First-principles data

crystal & space group & theory & atomic volume [Å3/atom] \\
\hline
Sc3Mn2Pd4Pb6 & Immm & DFT (PBE) & 22.1 \\